First-principles data

Task: estimate the r2SCAN result for the (010) surface of HfPtSi2 (Pmn21) (5.7 Å film).
Answer: calculated band gap 0.00 eV

Q: What does HSE06 give for trigonal Hf1 S2 Se2 Zr1 (#164)?
A: The calculated largest energy gap near the Fermi level is 0.700 eV and the calculated energy separation between the highest filled and lowest empty states is 0.700 eV.

Task: estimate the MACE-MPA-0+D3(BJ) (machine-learned potential) result for an I atom occupying a S lattice site in a sheet of In6 S2 Se3 Te1 (1 in 6).
Answer: substitution energy E_sub 0.10 eV

Task: estimate the LDA result for Bi substituting for Mo (site 1 of 3) in Mo2SSe3 (P-6m2) (1 in 12).
Answer: calculated energy separation between the highest filled and lowest empty states 0.000 eV